{"compound": "bare W(110)", "system": "surface W atom (bonded to 10 W, and to 2 F of the adsorbate; level with the adsorbate-free surface's top heavy atom) beside reacted SF6 (split into FS (on W) and 5 × F (on W)), coverage 0.88 per nm²", "method": "PBEsol ΔSCF on r²SCAN+rVV10 geometries", "remark": "its lab check passed, but had no case like this; other products may be lower", "core-level W 4f7/2 binding energy (from the Fermi level, calibrated to one measured line) [eV]": 31.55, "core-level W 4f7/2 binding-energy shift (relative to the substrate's own line) [eV]": 0.15}